- cobalt nickel silicide CoNi3Si4 (space group R3, no. 146), biaxial ε∥ = +2%, (0001) plane: PBE lattice strain perpendicular to the (0001) planes -1.788 %
- GeSb2Se4 (space group R-3m, no. 166), biaxial ε∥ = +0.75%, (0001) plane: PBEsol lattice strain perpendicular to the (0001) planes -1.169 %
- 8H-SiC, biaxial ε∥ = +2%, (0001) plane: PBEsol lattice strain perpendicular to the (0001) planes -0.405 %
- ordered In0.5Ga0.5As0.5Sb0.5 (space group R3m, no. 160), biaxial ε∥ = +1%, (0001) plane: PBE lattice strain perpendicular to the (0001) planes -0.470 %